Simulation summary

## Mg2CaAs2 [P-3m1]
diffusion Monte Carlo on cohesion (with LDA's fixed nodes, against r2SCAN) results
ΔE_coh (DMC − DFT): -0.15 eV/atom